crystal	space group	method	magnetic moment per atom [μB/atom]
Li5AlH2F6	#212	PBE0	0.00